Simulation summary

- Os₂La (P6₃/mmc, no. 194): MS2 spin moment of Os 0.00 μB
- Os₂RbO₆ β-pyrochlore: r2SCAN+rVV10 spin moment of Os 0.65 μB